Q: What does PBE+D3 give for a tetragonal CuLaSb2(100) slab (P4/nmm) (6.5 Å thick film)?
A: The E_vac − EF is 3.99 eV.

Task: estimate the r2SCAN+D3(BJ) result for ZrPt2Se3Te3 (Cm).
Answer: volume per atom 25.2 Å^3/atom

Q: What does DFT-PBE give for Se_As in rhombohedral ordered In0.5Al0.5As0.5Sb0.5 (R3m) (substitution level 1/7) (remark: doubtful)?
A: The N(E) within ~0.4 eV of EF is 0.135 states/eV per atom.

Task: estimate the DFT-r2SCAN result for the (110) surface of SrCaN (P2/m) (12.6 Å film).
Answer: specific surface energy 0.61 J/m²

Q: What does DFT (LDA) give for rhombohedral MoSeTe (R3m)?
A: The electron effective mass m* is 0.52 m_0.

Q: What does DFT-PBE give for orthorhombic AgLiF2 (Pmn21)?
A: The volume per atom is 13.5 Å^3/atom.

Q: What does DFT-PBE give for neutral V_S (next to 6 W) in hexagonal WZrCS (P-6m2) (32 atoms per supercell)?
A: The N(E) within ~0.4 eV of EF is 0.379 states/eV per atom.

Task: estimate the DFT-PBEsol result for the (11-20) surface of BGaAlSb3 (P3m1) (4.1 Å film).
Answer: EA 3.88 eV

Task: estimate the DFT-r2SCAN result for Hf substituting for Y in YAlO3 (R32) (1 in 8).
Answer: cell spin magnetic moment 0.999 μ_B and highest spin moment of any atom 0.435 μ_B

Q: What does DFT-HSE06 give for a monoclinic ordered MgS0.5Te0.5(010) slab (Cm) (8.7 Å thick film)?
A: The theoretical direct band gap is 3.198 eV.

In the lab, MgO (Fm-3m) shows a formation enthalpy of -601.6 kJ/mol, or -3.118 eV/atom.
Q: What does DFT-PBE give for cubic MgO (Fm-3m)?
A: The formation enthalpy is -2.73 eV atom⁻¹.

Task: estimate the PBE+D3(BJ) result for a nanosheet of orthorhombic SnMnH3 (Cmcm) (number of layers: 1).
Answer: N(E) within ~0.2 eV of EF 0.263 states/eV per atom

Task: estimate the HSE06@PBE result for a rhombohedral ordered Cd0.5Zn0.5Se0.5Te0.5(11-20) slab (R3m) (4.4 Å thick film).
Answer: EA 3.33 eV

Q: What does HSEsol give for a B20 OsSi(001) slab (7.1 Å thick film) (remark: doubtful: the step to a band edge, which was taken from another method's bands, may not hold here)?
A: The EA is 5.01 eV.

Q: What does PET-OMat-S (machine-learned potential) give for Li2AlInW4O16 (C2)?
A: The bulk modulus B is 121 GPa.

Task: estimate the DFT-PBEsol result for neutral V_Si in monoclinic GeSi2O6 (C2) (36 atoms per supercell) (remark: doubtful).
Answer: cell spin magnetic moment 4 μ_B and highest spin moment of any atom 0.611 μ_B

Task: estimate the DFT-PBEsol result for a trigonal Sc2O3(0001) slab (P-3m1) (11.1 Å thick film).
Answer: EA 3.15 eV

Q: What does DFT-PBEsol give for an orthorhombic LiNa2Te3(100) slab (Cmcm) (7.0 Å thick film)?
A: The avg. NN distance rNN is 2.971 Å, the z_max − z_min of the slab's atomic positions is 4.289 Å and the minimum distance between any two atoms is 2.941 Å.

Q: What does DFT-PBEsol give for a neutral Cu-on-Al antisite in Cu2AlSn (P-6m2) (32-atom cell)?
A: The avg. 1NN radial relaxation around the defect (+ outward, − inward) is -0.002 Å and the maximum host-atom displacement is 0.023 Å.

Task: estimate the DFT-r2SCAN result for the (110) surface of TiTaNb2C4 (P4mm) (11.1 Å film).
Answer: N(E) within ~0.2 eV of EF 0.387 states/eV per atom

When bulk HfO2 (phase not stated) is measured, the smallest direct gap is 5.9 eV.
Q: What does HSE06@PBE give for a t-HfO2(100) slab (3.6 Å thick film)?
A: The theoretical direct band gap is 5.625 eV.

Task: estimate the DFT-PBEsol result for a trigonal ordered In0.5Al0.5N(11-20) slab (P3m1) (5.0 Å thick film).
Answer: ionization energy 5.18 eV

Task: estimate the DFT-PBE result for a hexagonal HfN(10-10) slab (P63/mmc) (10.8 Å thick film) (remark: doubtful: it includes the strain energy of another functional's geometry).
Answer: specific surface energy 2.21 J/m²

Task: estimate the DFT-PBE result for a (110) thin film of AlNi (~14 Å thick).
Answer: cell parameter a 2.893 Å, unit-cell parameter b 4.091 Å, avg. NN distance rNN 2.479 Å and height difference Δz between the highest and lowest atoms 12.45 Å

Task: estimate the MACE-MPA-0 (machine-learned potential) result for orthorhombic Ga12Ir3Co (Amm2).
Answer: bulk modulus B 112 GPa

Task: estimate the GFN1-xTB (tight binding) result for Fe_Nb in trigonal WNbS3Se (P3m1) (substitution level 1/4).
Answer: N(E) within ~0.4 eV of EF 0.317 states/eV per atom

Q: What does DFT (LDA) give for a 3C-SiC(110) slab (H-capped slab of thickness 4.6 Å) (remark: doubtful: it includes the strain energy of another functional's geometry)?
A: The excess energy per unit surface area vs. the bulk and free H2 molecules is -0.183 J/m².

Task: estimate the DFT (LDA) result for monoclinic ordered SnTe0.25S0.25Se1.5 (Cm).
Answer: alloy formation enthalpy from the C2/m parent compounds Sn2SSe3 and Sn2TeSe3 9.044 meV/atom

Q: What does PBE+D3 give for a nanosheet of rhombohedral ordered InTe0.5Se0.5 (R3m) (number of layers: 3) (remark: doubtful)?
A: The ionization energy is 5.33 eV.

Q: What does vdW-DF-cx give for neutral V_W (4-fold site) in monoclinic ordered Cd0.5Zn0.5WO4 (P2) (pure-element reservoirs, 24-atom supercell) (remark: doubtful: it includes the strain energy of another functional's geometry)?
A: The ΔEf is 11.95 eV.

Experiment gives MgSiO3 (enstatite, Pbca) a band gap of 8.8 eV (300 K, normal-incidence specular reflectance).
Task: estimate the HSE06@PBE result for monoclinic MgSiO3 (C2/m).
Answer: theoretical VBM–CBM gap 6.32 eV

Task: estimate the DFT-PBE result for Hf3ZrN2 (Amm2).
Answer: volume per atom 15.7 Å^3/atom